## ordered PbSe0.25S0.25Te0.5 [P4/mmm, No. 123]
r2SCAN meta-GGA results
a-axis length: 4.476 Å
lattice parameter c: 6.333 Å
density ρ: 7.819 g/cm^3
average distance from each atom to its closest neighbor: 3.165 Å
average distance from Se to its 6 nearest neighbors: 3.166 Å
average distance from S to its 6 nearest neighbors: 3.166 Å

## GaAlNAs [P3m1], (11-20) surface, 3.6 Å film
GGA-PBEsol results
γ_surf: 0.2 J m-2